Sc3Ir2Ni in P-3m1, Co substituting for Ir (site 2 of 3), 1 in 12
functional: MACE-MPA-0 (machine-learned potential)
substitution energy E_sub: 1.21 eV